Relaxed structures from a DFT study of S on Sb's site in GaAlSb2 (P-4m2)

They can include metastable forms and reference structures, such as a clean host or a free molecule. Learned potentials proposed many of the starting structures, and made any amorphous part.

A periodic cell (Al12Ga12SSb23, charge +1), relaxed in r2SCAN+rVV10 with forces of up to 0.13 eV/Å left:
48
Lattice="-4.3383 -8.6766 -6.1288 4.3383 -8.6766 6.1288 -8.6766 4.3383 6.1288" pbc="T T T"
Ga -4.333 -8.671 -6.084
Al -6.317 -6.515 -3.174
Al -2.326 -6.519 -3.183
Sb -6.459 -8.656 -1.582
Sb -2.217 -8.665 -1.579
Sb -6.454 -4.376 -1.58
Sb -2.214 -4.37 -1.58
Sb -2.16 -13.052 -1.495
Ga 0.014 -13.053 0.045
Ga -4.341 -8.698 0.007
Ga -8.642 -4.383 -0.045
Ga -4.343 -4.36 0.012
S 0.008 -15.212 1.541
Sb -4.316 -10.865 1.521
Sb 0.032 -10.851 1.544
Sb -8.681 -6.531 1.497
Sb -4.355 -6.536 1.531
Sb -0.007 -6.524 1.505
Sb -8.752 -2.204 1.476
Sb -4.378 -2.189 1.521
Sb -0.023 -2.193 1.545
Al -6.501 -10.861 3.043
Al -6.576 -2.191 3.048
Al -2.151 -10.847 3.073
Al -10.831 -6.534 3.072
Al -6.539 -6.539 3.077
Al -2.174 -6.514 3.058
Al -2.208 -2.184 3.074
Sb -6.511 -12.996 4.623
Sb -6.505 -8.727 4.627
Sb -2.161 -8.677 4.601
Sb 2.168 -8.63 4.638
Sb -6.509 -4.357 4.586
Sb -2.174 -4.353 4.601
Sb -6.51 -0.017 4.574
Ga -4.324 -8.685 6.131
Ga -4.343 -4.352 6.123
Ga -8.694 -4.344 6.075
Ga -0.012 -4.349 6.13
Ga -8.691 -0.025 6.08
Ga -4.321 0.008 6.071
Ga -0.017 -8.681 6.154
Sb -4.296 -6.514 7.649
Sb -4.315 -2.162 7.607
Sb 0.084 -6.503 7.661
Al -6.451 -6.485 9.222
Al -2.127 -6.506 9.209
Al -6.486 -2.162 9.16

A periodic cell (Al12Ga12SSb23, charge -1), relaxed in r2SCAN+rVV10:
48
Lattice="-4.3383 -8.6766 -6.1288 4.3383 -8.6766 6.1288 -8.6766 4.3383 6.1288" pbc="T T T"
S -4.563 -7.375 -4.154
Al -2.606 -6.199 -3.626
Al -6.488 -6.665 -3.08
Al -2.147 -10.867 -2.938
Sb -2.213 -8.461 -1.737
Sb -2.259 -4.333 -1.675
Sb -6.469 -4.398 -1.628
Sb -6.587 -8.743 -1.448
Sb -1.856 -13.018 -1.304
Ga -4.205 -13.012 -0.06
Ga -4.288 -8.678 -0.074
Ga -0.089 -8.634 -0.122
Ga -8.662 -4.37 -0.072
Ga -0.078 -4.414 -0.088
Ga -4.34 -4.344 -0.04
Ga -0.043 -0.162 0.062
Sb -8.788 -2.178 1.437
Sb -4.302 -10.843 1.484
Sb 0.04 -10.752 1.46
Sb -8.718 -6.498 1.513
Sb -4.321 -6.506 1.478
Sb 0.031 -6.529 1.496
Sb -4.396 -2.183 1.504
Sb 0.002 -2.319 1.565
Al -2.114 -10.855 3.01
Al -6.479 -10.791 3.033
Al -2.149 -6.492 3.026
Al -6.501 -6.446 2.999
Al -6.605 -2.144 3.024
Al 2.162 -10.73 3.068
Al 2.175 -6.394 3.142
Al -2.214 -2.189 3.068
Sb -2.115 -8.678 4.543
Sb -6.448 -8.603 4.521
Sb -6.553 -12.947 4.619
Sb -2.123 -4.353 4.609
Sb -6.514 -4.301 4.571
Sb -6.537 0.024 4.569
Sb 2.168 -8.602 4.659
Ga -4.284 -8.69 6.033
Ga -0.019 -8.671 6.149
Ga -4.327 -4.35 6.114
Ga -4.41 -0.037 6.185
Ga -7.978 -8.875 6.726
Sb -4.34 -6.529 7.623
Sb 0.018 -6.489 7.646
Sb -4.359 -2.21 7.683
Al -2.179 -6.455 9.192

A periodic cell (Al12Ga12SSb23, charge -3), relaxed in r2SCAN+rVV10 with forces of up to 0.10 eV/Å left:
48
Lattice="-4.3383 -8.6766 -6.1288 4.3383 -8.6766 6.1288 -8.6766 4.3383 6.1288" pbc="T T T"
S -4.263 -7.854 -4.091
Al -6.054 -6.262 -3.586
Al -2.179 -10.875 -2.955
Sb -6.513 -8.463 -1.68
Sb -2.153 -8.5 -1.671
Sb -6.503 -4.355 -1.634
Sb -2.272 -4.396 -1.617
Sb -1.947 -12.984 -1.279
Ga -4.333 -8.651 -0.113
Ga -0.051 -8.713 -0.054
Ga -0.083 -4.497 -0.068
Ga -4.299 -12.982 -0.049
Ga -8.617 -8.648 -0.04
Ga -8.605 -4.341 0.005
Ga -4.393 -4.326 -0.013
Ga 0.094 -13.489 1.143
Sb -4.349 -10.79 1.497
Sb 0.026 -6.586 1.539
Sb -8.714 -6.506 1.543
Sb -4.387 -6.51 1.514
Sb 0.003 -2.391 1.529
Sb -8.736 -2.15 1.493
Sb -4.37 -2.146 1.5
Sb -0.008 -10.798 1.554
Al -11.21 -1.976 2.533
Al -2.191 -6.439 3.032
Al -6.553 -2.159 3.044
Al -2.172 -10.758 3.079
Al 2.135 -10.777 3.126
Al -6.49 -10.728 3.103
Al -6.534 -6.605 3.116
Al -2.182 -2.076 3.062
Al 2.189 -6.361 3.15
Sb -6.459 -12.982 4.585
Sb -2.206 -8.585 4.607
Sb -6.51 -4.348 4.576
Sb -2.181 -4.269 4.596
Sb -6.518 0.001 4.599
Sb 2.195 -8.597 4.658
Sb -6.724 -8.687 4.799
Ga -4.41 -8.657 6.083
Ga -0.028 -8.617 6.14
Ga -8.623 4.08 6.099
Ga -4.352 -4.323 6.154
Sb -4.35 -6.508 7.684
Sb 0.086 -6.456 7.653
Sb -4.333 -2.131 7.665
Al -2.121 -6.496 9.18

A periodic cell (Al12Ga12SSb23, charge -2, atomic moments summing to 0.4 μB), relaxed in r2SCAN+rVV10:
48
Lattice="-4.3383 -8.6766 -6.1288 4.3383 -8.6766 6.1288 -8.6766 4.3383 6.1288" pbc="T T T"
S -4.565 -7.573 -4.063
Al -2.658 -6.191 -3.65
Al -6.462 -6.676 -3.107
Al -2.184 -10.823 -2.929
Sb -2.174 -8.42 -1.728
Sb -2.227 -4.337 -1.667
Sb -6.451 -4.405 -1.647
Sb -6.581 -8.741 -1.444
Sb -1.884 -12.973 -1.328
Ga -4.221 -12.993 -0.064
Ga -4.263 -8.675 -0.087
Ga -0.079 -8.656 -0.081
Ga -0.087 -4.406 -0.072
Ga -8.623 -4.373 -0.048
Ga -4.319 -4.339 -0.048
Ga -0.057 -0.15 0.03
Sb 0.056 -10.827 1.428
Sb -4.302 -10.827 1.489
Sb -8.72 -6.506 1.542
Sb -4.331 -6.509 1.482
Sb 0.033 -6.523 1.504
Sb 0.015 -2.304 1.534
Sb -8.782 -2.19 1.468
Sb -4.37 -2.182 1.499
Al -2.088 -10.852 2.99
Al -6.499 -6.48 3.036
Al -2.153 -6.501 3.029
Al -6.58 -2.146 3.016
Al -6.471 -10.766 3.059
Al 2.155 -10.746 3.061
Al 2.163 -6.359 3.139
Al -2.185 -2.184 3.056
Sb -6.526 -12.944 4.627
Sb -2.133 -8.688 4.552
Sb -6.508 -8.615 4.604
Sb 2.16 -8.585 4.623
Sb -2.129 -4.35 4.603
Sb -6.516 -4.302 4.576
Sb -6.534 0.014 4.584
Ga -4.306 -8.706 6.058
Ga -0.011 -8.671 6.138
Ga -4.33 -4.35 6.119
Ga -4.403 -0.036 6.196
Ga -8.254 -9.065 6.694
Sb -4.327 -6.531 7.634
Sb 0.027 -6.483 7.637
Sb -4.355 -2.208 7.698
Al -2.161 -6.458 9.205

A periodic cell (Al12Ga12SSb23, atomic moments summing to 0.5 μB), relaxed in r2SCAN+rVV10 with forces of up to 0.13 eV/Å left:
48
Lattice="-4.3383 -8.6766 -6.1288 4.3383 -8.6766 6.1288 -8.6766 4.3383 6.1288" pbc="T T T"
Ga -4.321 -8.66 -5.981
Al -6.315 -6.508 -3.158
Al -2.367 -6.521 -3.18
Al -2.171 -10.894 -3.068
Sb -6.458 -8.665 -1.583
Sb -2.218 -8.676 -1.588
Sb -6.456 -4.369 -1.572
Sb -2.21 -4.37 -1.586
Sb -2.123 -13.048 -1.485
Ga -8.658 -4.373 -0.06
Ga -4.336 -8.706 0.01
Ga -4.333 -4.35 0.012
Ga 0.017 -13.047 0.139
Sb -4.33 -10.871 1.531
Sb 0.023 -10.805 1.526
Sb -8.691 -6.528 1.485
Sb -4.364 -6.534 1.526
Sb -0.014 -6.528 1.502
Sb -8.782 -2.2 1.477
Sb -4.376 -2.178 1.52
Sb -0.017 -2.242 1.513
S -0.006 -15.176 1.572
Al -6.587 -2.188 3.035
Al -6.517 -10.865 3.062
Al -2.148 -10.841 3.066
Al -6.55 -6.545 3.069
Al -2.181 -6.519 3.057
Al -2.188 -2.195 3.06
Sb -6.542 -13.015 4.627
Sb -6.538 -8.714 4.629
Sb -2.158 -8.679 4.607
Sb 2.218 -8.652 4.646
Sb -6.516 -4.355 4.574
Sb -2.169 -4.356 4.605
Sb -6.516 -0.014 4.564
Ga -4.34 -8.687 6.113
Ga 0.017 -8.68 6.131
Ga -4.345 -4.35 6.116
Ga 0.013 -4.351 6.121
Ga -8.699 -4.322 6.075
Ga -8.697 -0.051 6.079
Ga -4.322 0.002 6.065
Sb -4.308 -6.519 7.638
Sb -4.332 -2.164 7.611
Sb 0.088 -6.508 7.658
Al -6.47 -6.479 9.207
Al -2.131 -6.497 9.194
Al -6.502 -2.174 9.179

A periodic cell (Al12Ga12SSb23, charge -1), relaxed in r2SCAN+rVV10 with forces of up to 0.13 eV/Å left:
48
Lattice="-4.3383 -8.6766 -6.1288 4.3383 -8.6766 6.1288 -8.6766 4.3383 6.1288" pbc="T T T"
S -4.601 -7.173 -4.327
Al -2.564 -6.233 -3.576
Al -6.494 -6.683 -3.095
Al -2.151 -10.887 -2.942
Sb -2.23 -8.481 -1.74
Sb -2.26 -4.334 -1.664
Sb -6.474 -4.419 -1.631
Sb -6.573 -8.758 -1.467
Sb -1.852 -13.02 -1.305
Ga -4.206 -13.029 -0.075
Ga -4.295 -8.694 -0.064
Ga -0.093 -8.618 -0.132
Ga -8.669 -4.384 -0.079
Ga -0.082 -4.395 -0.082
Ga -4.347 -4.354 -0.04
Ga -0.068 -0.152 0.074
Sb -8.776 -2.193 1.431
Sb -4.318 -10.867 1.481
Sb 0.018 -10.745 1.454
Sb -8.724 -6.511 1.503
Sb -4.33 -6.518 1.476
Sb 0.019 -6.517 1.492
Sb -4.397 -2.192 1.499
Sb -0.002 -2.302 1.571
Al -2.131 -10.874 3.007
Al -6.493 -10.813 3.032
Al -6.511 -6.462 2.993
Al -2.16 -6.512 3.024
Al -6.601 -2.153 3.02
Al 2.14 -10.734 3.065
Al 2.166 -6.388 3.137
Al -2.221 -2.213 3.065
Sb -2.123 -8.698 4.543
Sb -6.449 -8.621 4.512
Sb -6.572 -12.964 4.626
Sb 2.158 -8.604 4.649
Sb -2.135 -4.374 4.606
Sb -6.519 -4.313 4.562
Sb -6.543 0.016 4.567
Ga -4.288 -8.698 6.033
Ga -0.024 -8.678 6.146
Ga -4.337 -4.36 6.112
Ga -4.403 -0.044 6.168
Ga -7.851 -8.851 6.807
Sb -4.361 -6.536 7.622
Sb 0.001 -6.498 7.646
Sb -4.369 -2.215 7.672
Al -2.198 -6.465 9.19

A periodic cell (Al12Ga12SSb23, charge -1), relaxed in r2SCAN+rVV10 with forces of up to 0.14 eV/Å left:
48
Lattice="-4.3383 -8.6766 -6.1288 4.3383 -8.6766 6.1288 -8.6766 4.3383 6.1288" pbc="T T T"
Al -6.262 -6.683 -3.3
Al -2.247 -6.405 -3.176
Sb -2.222 -8.616 -1.599
Sb -6.467 -4.491 -1.645
Sb -2.104 -13.036 -1.46
Sb -6.493 -8.711 -1.534
Sb -2.165 -4.317 -1.525
Ga -8.723 -4.403 -0.177
Ga -4.318 -13.046 0.02
Ga -4.345 -8.7 0.012
Ga -4.365 -4.342 -0.027
Ga -1.14 0.162 1.063
Sb -4.324 -10.873 1.526
Sb 0.048 -10.765 1.529
Sb -8.684 -6.511 1.485
Sb -4.34 -6.515 1.514
Sb 0.028 -6.503 1.519
Sb -8.704 -2.252 1.453
Sb -4.318 -2.167 1.492
Sb 0.025 -2.231 1.546
S 0.165 -14.788 1.651
Al -6.528 -6.547 3.048
Al -6.519 -2.183 3.015
Al -6.479 -11.007 3.116
Al -2.142 -10.923 3.053
Al -2.164 -6.553 3.051
Al -10.822 -6.526 3.09
Al -2.146 -2.268 3.104
Sb -6.472 -8.747 4.575
Sb -2.182 -8.735 4.569
Sb -6.498 -4.358 4.568
Sb -2.177 -4.422 4.638
Sb -6.471 -0.012 4.554
Sb 2.253 -8.638 4.653
Sb -6.752 -13.036 4.79
Ga -4.322 -8.716 6.131
Ga -0.01 -8.652 6.067
Ga -8.692 -4.287 6.061
Ga -8.637 -0.014 6.095
Ga -4.325 -0.039 6.14
Ga -8.566 -8.613 6.19
Ga -4.357 -4.397 6.155
Sb -4.292 -6.561 7.673
Sb 0.049 -6.521 7.675
Sb -4.308 -2.213 7.654
Al -6.455 -6.461 9.228
Al -6.47 -2.168 9.209
Al -2.121 -6.41 9.267

A periodic cell (Al12Ga12SSb23, charge -1), relaxed in r2SCAN+rVV10 with forces of up to 0.10 eV/Å left:
48
Lattice="-4.3383 -8.6766 -6.1288 4.3383 -8.6766 6.1288 -8.6766 4.3383 6.1288" pbc="T T T"
Al -2.548 -6.808 -3.495
Al -2.229 -10.986 -3.058
Al -6.449 -6.378 -3.136
Sb -2.22 -4.556 -1.72
Sb -2.258 -8.733 -1.602
Sb -6.471 -8.625 -1.628
Sb -2.187 -13.12 -1.495
Sb -6.467 -4.305 -1.511
Ga -0.064 -8.647 -0.061
Ga -0.088 -4.452 -0.126
Ga -8.65 -4.321 -0.074
Ga -4.36 -8.694 -0.004
Ga -4.265 -4.356 -0.038
Ga -0.071 -12.892 0.071
Ga -12.12 -4.239 0.788
Sb -4.357 -10.854 1.523
Sb -8.734 -6.505 1.48
Sb -4.377 -6.525 1.519
Sb 0.003 -6.527 1.512
Sb -0.027 -2.343 1.474
Sb -8.794 -2.182 1.48
Sb -4.361 -2.174 1.472
Sb 0.032 -10.747 1.57
S -0.219 -14.633 1.727
Al -2.187 -6.51 3.042
Al -6.569 -2.211 2.992
Al -2.18 -2.177 3.025
Al -6.538 -10.885 3.059
Al -2.174 -10.822 3.064
Al 2.18 -6.665 3.117
Al -6.574 -6.556 3.056
Al 2.206 -10.832 3.187
Sb -6.482 -13.066 4.544
Sb -6.536 -0.048 4.539
Sb -6.562 -8.73 4.638
Sb -2.148 -8.659 4.602
Sb -6.54 -4.363 4.565
Sb -2.21 -4.334 4.588
Sb 2.488 -8.709 4.809
Ga 0.131 -8.698 6.02
Ga -4.345 0.019 6.048
Ga -4.339 -8.675 6.114
Ga -0.043 -4.353 6.131
Ga -4.37 -4.344 6.131
Sb -4.357 -6.522 7.649
Sb 0.039 -6.548 7.604
Sb -4.359 -2.146 7.615
Al -2.143 -6.551 9.142

A periodic cell (Al12Ga12SSb23, charge -1), relaxed in r2SCAN+rVV10:
48
Lattice="-4.3383 -8.6766 -6.1288 4.3383 -8.6766 6.1288 -8.6766 4.3383 6.1288" pbc="T T T"
S -4.4 -7.418 -4.022
Al -2.379 -6.578 -3.169
Al -6.388 -6.627 -3.076
Al -2.179 -10.865 -3.028
Sb -2.226 -4.345 -1.655
Sb -6.441 -4.365 -1.628
Sb -6.568 -8.719 -1.457
Sb -2.152 -8.658 -1.516
Sb -1.982 -12.972 -1.42
Ga -4.248 -12.981 -0.059
Ga -8.644 -4.347 -0.075
Ga -4.335 -8.688 0.006
Ga 0.008 -8.65 0.025
Ga -4.32 -4.324 -0.03
Ga -0.016 -0.095 0.07
Ga 0.184 -13.412 0.426
Sb -4.318 -10.846 1.536
Sb 0.046 -10.829 1.453
Sb -8.702 -6.476 1.502
Sb -4.333 -6.483 1.495
Sb 0.018 -6.479 1.516
Sb -0.032 -2.264 1.542
Sb -8.805 -2.167 1.458
Sb -4.395 -2.163 1.51
Al -2.09 -10.811 3.018
Al -6.503 -6.459 3.031
Al -2.165 -6.494 3.05
Al -6.606 -2.134 3.027
Al -6.493 -10.739 3.073
Al 2.162 -6.41 3.122
Al -2.22 -2.176 3.077
Sb -6.538 -12.926 4.618
Sb -2.169 -8.666 4.594
Sb -6.564 -8.579 4.589
Sb -6.522 -4.288 4.578
Sb -2.147 -4.34 4.611
Sb -6.52 0.042 4.563
Sb 2.168 -8.604 4.665
Ga -8.724 -0.037 6.05
Ga -4.381 -8.649 6.061
Ga -4.341 -4.317 6.114
Ga -0.028 -8.649 6.156
Ga -4.396 -0.014 6.175
Sb -4.316 -6.489 7.637
Sb 0.087 -6.462 7.652
Sb -4.354 -2.182 7.684
Al -6.509 -6.417 9.181
Al -2.136 -6.432 9.189

A periodic cell (Al12Ga12SSb23, charge -2, atomic moments summing to 0.4 μB), relaxed in r2SCAN+rVV10 with forces of up to 0.12 eV/Å left:
48
Lattice="-4.3383 -8.6766 -6.1288 4.3383 -8.6766 6.1288 -8.6766 4.3383 6.1288" pbc="T T T"
Al -2.431 -6.714 -3.334
Al -6.356 -6.463 -3.176
Al -2.266 -10.982 -3.061
Sb -2.205 -4.48 -1.71
Sb -2.272 -8.737 -1.578
Sb -6.485 -8.633 -1.609
Sb -6.439 -4.337 -1.583
Sb -2.154 -13.114 -1.502
Ga -8.661 -4.316 -0.15
Ga -8.666 -8.658 -0.032
Ga -4.375 -8.69 0.02
Ga -0.098 -8.681 -0.039
Ga -4.271 -4.342 -0.046
Ga -0.005 -12.998 0.084
Ga -11.801 -4.299 1.058
Sb -8.774 -2.171 1.446
Sb -4.387 -10.863 1.527
Sb 0.001 -10.799 1.538
Sb -8.778 -6.464 1.468
Sb -4.405 -6.499 1.515
Sb -0.03 -6.525 1.493
Sb -0.071 -2.306 1.477
Sb -4.377 -2.165 1.476
S -0.119 -14.914 1.621
Al -6.565 -10.877 3.047
Al -2.184 -10.822 3.042
Al -6.604 -6.512 3.029
Al -2.21 -6.502 3.032
Al -6.578 -2.186 2.991
Al -2.198 -2.174 3.038
Al 2.163 -10.791 3.136
Al 2.127 -6.669 3.116
Sb -6.511 -0.022 4.541
Sb -6.575 -13.025 4.579
Sb -6.553 -8.692 4.565
Sb -2.163 -8.66 4.583
Sb -6.577 -4.341 4.567
Sb -2.216 -4.338 4.591
Sb 2.416 -8.717 4.777
Ga 0.09 -8.688 6.024
Ga -8.727 -0.089 6.012
Ga -4.353 -8.654 6.091
Ga -0.017 -4.358 6.117
Ga -4.396 -4.341 6.116
Sb -4.364 -6.504 7.643
Sb 0.055 -6.541 7.624
Sb -4.405 -2.167 7.628
Al -2.143 -6.506 9.157

A periodic cell (Al12Ga12SSb23, charge -2, atomic moments summing to 0.4 μB), relaxed in r2SCAN+rVV10 with forces of up to 0.12 eV/Å left:
48
Lattice="-4.3383 -8.6766 -6.1288 4.3383 -8.6766 6.1288 -8.6766 4.3383 6.1288" pbc="T T T"
S -4.326 -7.774 -4.05
Al -6.119 -6.35 -3.477
Al -2.542 -6.346 -3.513
Al -2.165 -10.849 -2.964
Sb -6.456 -4.348 -1.653
Sb -6.536 -8.505 -1.627
Sb -2.164 -8.504 -1.642
Sb -2.255 -4.37 -1.627
Sb -1.958 -12.971 -1.3
Ga -4.342 -8.664 -0.087
Ga -0.039 -8.663 -0.052
Ga -0.058 -4.468 -0.071
Ga -4.299 -12.98 -0.047
Ga -8.643 -8.667 -0.012
Ga -8.607 -4.373 -0.036
Ga -4.367 -4.342 -0.012
Ga 0.041 -13.414 0.906
Sb -4.339 -10.802 1.512
Sb 0.012 -10.765 1.521
Sb 0.031 -6.551 1.543
Sb -8.7 -6.511 1.541
Sb -4.382 -6.52 1.525
Sb -0.002 -2.363 1.546
Sb -8.766 -2.174 1.468
Sb -4.381 -2.161 1.502
Al -2.184 -6.447 3.038
Al -6.577 -2.166 3.036
Al -2.143 -10.753 3.057
Al 2.155 -10.762 3.102
Al -6.493 -10.746 3.109
Al -6.538 -6.581 3.129
Al -2.199 -2.088 3.074
Al 2.196 -6.372 3.151
Sb -6.474 -12.988 4.591
Sb -2.195 -8.598 4.606
Sb -6.506 -4.334 4.585
Sb -2.176 -4.278 4.597
Sb -6.51 -0.005 4.591
Sb 2.192 -8.599 4.659
Sb -6.699 -8.688 4.788
Ga -4.393 -8.665 6.086
Ga -0.024 -8.643 6.139
Ga -8.637 4.101 6.118
Ga -4.342 -4.33 6.151
Sb 0.097 -6.464 7.635
Sb -4.326 -6.513 7.673
Sb -4.331 -2.151 7.674
Al -2.107 -6.498 9.184

A periodic cell (Al24Ga24SSb47, atomic moments summing to 0.5 μB), relaxed in r2SCAN+rVV10 with forces of up to 0.13 eV/Å left:
96
Lattice="8.6766 0 -12.2576 4.3383 13.0149 -6.1288 8.6766 4.3383 12.2576" pbc="T T T"
Sb 10.845 8.667 -13.773
Sb 10.884 13.04 -13.813
Sb 15.143 13.044 -13.81
Ga 13.017 8.675 -12.257
Ga 8.677 0.017 -12.21
Ga 8.681 4.267 -12.207
Ga 13.013 13.007 -12.245
S 8.678 2.137 -10.671
Sb 8.684 6.492 -10.703
Sb 13.036 6.51 -10.732
Sb 8.679 10.85 -10.735
Sb 13.012 10.845 -10.725
Sb 17.365 15.206 -10.722
Al 10.658 2.149 -9.29
Al 6.699 2.153 -9.281
Al 6.509 6.522 -9.192
Al 10.863 6.514 -9.19
Al 10.84 10.84 -9.191
Al 15.188 10.847 -9.193
Al 6.5 10.863 -9.184
Al 15.195 15.183 -9.187
Sb 6.558 4.319 -7.701
Sb 10.794 4.309 -7.706
Sb 6.517 8.693 -7.651
Sb 15.192 8.679 -7.653
Sb 10.844 13.015 -7.652
Sb 10.851 8.68 -7.645
Sb 15.184 13.016 -7.644
Sb 6.501 13.06 -7.624
Ga 12.99 4.312 -6.174
Ga 8.679 4.343 -6.122
Ga 8.682 8.678 -6.129
Ga 13.023 8.675 -6.126
Ga 8.684 13.014 -6.128
Ga 13.014 12.999 -6.121
Ga 17.354 13.011 -6.127
Sb 4.35 2.182 -4.617
Sb 8.685 2.174 -4.602
Sb 4.345 6.504 -4.61
Sb 8.677 6.515 -4.6
Sb 13.001 6.491 -4.629
Sb 13.035 10.839 -4.58
Sb 17.363 10.842 -4.605
Sb 4.332 10.866 -4.561
Sb 8.681 10.851 -4.6
Sb 12.969 15.182 -4.602
Sb 17.336 15.184 -4.598
Al 6.511 2.166 -3.068
Al 2.169 6.488 -3.06
Al 6.505 6.502 -3.066
Al 10.853 6.502 -3.065
Al 15.175 6.506 -3.091
Al 6.519 10.84 -3.05
Al 10.856 10.84 -3.061
Al 15.151 15.18 -3.07
Al 15.211 10.834 -3.044
Al 19.501 15.175 -3.049
Sb 2.175 4.316 -1.503
Sb 6.514 4.338 -1.523
Sb 10.847 4.341 -1.512
Sb 15.188 4.383 -1.484
Sb 15.185 8.647 -1.505
Sb 6.505 8.672 -1.521
Sb 10.85 8.673 -1.52
Sb 10.836 13.021 -1.528
Sb 15.178 13.018 -1.52
Ga 4.35 4.339 -0.007
Ga 8.677 4.336 0.007
Ga 13.007 4.341 0.015
Ga 8.679 8.676 -0.002
Ga 13.014 8.683 -0.001
Ga 8.661 13.044 -0.024
Ga 13.005 13.024 -0.005
Ga 17.345 12.992 -0.004
Sb 4.238 2.175 1.52
Sb 8.729 6.517 1.53
Sb 13.12 6.519 1.528
Sb 8.662 10.869 1.505
Sb 13.015 10.86 1.522
Sb 13.019 15.199 1.523
Al 10.835 10.864 3.044
Al 6.443 2.167 3.058
Al 6.543 6.509 3.056
Al 10.916 6.511 3.064
Al 10.868 15.205 3.083
Sb 6.503 4.34 4.593
Sb 10.85 4.342 4.596
Sb 10.856 8.693 4.587
Sb 10.843 13.029 4.606
Ga 8.677 4.341 6.114
Ga 13.03 4.348 6.103
Ga 8.69 8.676 6.114
Ga 13.039 8.662 6.085
Ga 13.017 13.027 6.118
Sb 8.68 6.514 7.645
Al 10.855 6.517 9.172

A periodic cell (Al24Ga24SSb47, charge +1), relaxed in r2SCAN+rVV10:
96
Lattice="8.6766 0 -12.2576 4.3383 13.0149 -6.1288 8.6766 4.3383 12.2576" pbc="T T T"
Sb 10.853 8.671 -13.772
Sb 10.893 13.043 -13.823
Sb 15.144 13.056 -13.822
Ga 13.026 8.677 -12.253
Ga 8.675 0.022 -12.226
Ga 8.679 4.328 -12.237
Ga 13.019 13.011 -12.245
S 8.676 2.171 -10.712
Sb 8.684 6.493 -10.702
Sb 13.04 6.508 -10.733
Sb 13.018 10.844 -10.732
Sb 8.684 10.859 -10.743
Sb 17.363 15.204 -10.724
Al 6.698 2.171 -9.297
Al 10.663 2.172 -9.305
Al 10.874 6.514 -9.186
Al 10.848 10.848 -9.195
Al 15.19 10.857 -9.197
Sb 6.562 4.318 -7.699
Sb 10.803 4.311 -7.703
Sb 10.855 8.684 -7.651
Sb 15.194 8.685 -7.663
Sb 6.52 8.693 -7.647
Sb 10.858 13.013 -7.648
Sb 15.184 13.018 -7.648
Sb 6.514 13.053 -7.622
Ga 12.999 4.314 -6.173
Ga 8.685 4.344 -6.118
Ga 8.691 8.675 -6.124
Ga 13.03 8.679 -6.134
Ga 8.697 13.013 -6.12
Ga 13.023 13.008 -6.112
Ga 17.35 13.017 -6.126
Sb 4.355 2.177 -4.615
Sb 8.688 2.171 -4.603
Sb 4.348 6.501 -4.618
Sb 8.68 6.509 -4.6
Sb 12.997 6.489 -4.641
Sb 8.684 10.844 -4.603
Sb 13.034 10.831 -4.589
Sb 17.362 10.843 -4.608
Sb 4.34 10.866 -4.57
Sb 12.97 15.184 -4.603
Sb 17.337 15.182 -4.6
Al 6.521 2.169 -3.061
Al 10.853 2.174 -3.055
Al 2.165 6.498 -3.059
Al 6.509 6.511 -3.064
Al 10.852 6.509 -3.066
Al 15.173 6.503 -3.101
Al 10.856 10.846 -3.061
Al 15.154 15.185 -3.071
Al 19.503 15.181 -3.054
Al 15.211 10.835 -3.044
Al 6.526 10.85 -3.049
Sb 2.179 4.308 -1.501
Sb 6.517 4.34 -1.525
Sb 10.845 4.346 -1.52
Sb 15.181 4.382 -1.493
Sb 15.181 8.636 -1.502
Sb 6.514 8.677 -1.52
Sb 10.85 8.677 -1.525
Sb 10.84 13.022 -1.53
Sb 15.176 13.016 -1.523
Ga 4.359 4.34 0.005
Ga 8.681 4.341 0.008
Ga 13.001 4.339 0.015
Ga 8.686 8.681 0.002
Ga 13.005 8.681 0.01
Ga 13.007 13.024 0
Ga 17.346 13.005 -0.007
Ga 8.662 13.059 -0.029
Sb 4.249 2.17 1.518
Sb 8.728 6.514 1.525
Sb 13.114 6.512 1.523
Sb 8.661 10.875 1.491
Sb 13.014 10.856 1.521
Sb 13.019 15.197 1.518
Al 10.832 10.87 3.042
Al 6.447 2.173 3.062
Al 6.545 6.517 3.057
Al 10.914 6.518 3.063
Al 15.175 10.859 3.072
Al 10.868 15.206 3.081
Al 15.176 15.205 3.07
Sb 6.507 4.344 4.589
Sb 10.853 4.344 4.592
Sb 10.853 8.696 4.584
Sb 10.841 13.028 4.606
Ga 8.68 4.343 6.113
Ga 13.032 4.36 6.094
Ga 8.686 8.681 6.114
Ga 13.036 8.667 6.084
Ga 13.014 13.034 6.119
Sb 8.678 6.511 7.635
Al 10.848 6.508 9.169
